DFT results

HSE06 gives Re substituting for Cd in cubic cadmium(II) sulfide [F-43m] a d<sub>NN</sub>(Re–S) at q = 0 of 2.48 Å and an off-center distance of the Re dopant, charge state 0 of 0.03 Å. r²SCAN gives Re substituting for Zn in S<sub>3</sub>SeZn<sub>4</sub> [P-43m] (an ordered alloy) a d<sub>NN</sub>(Re–S) at q = +2 of 2.27 Å, an off-center distance of the Re dopant, charge state +2 of 0.04 Å, a d<sub>NN</sub>(Re–S) at q = +1 of 2.31 Å, an off-center distance of the Re dopant, charge state +1 of 0.01 Å, a d<sub>NN</sub>(Re–S) at q = -1 of 2.38 Å and an off-center distance of the Re dopant, charge state -1 of 0.56 Å.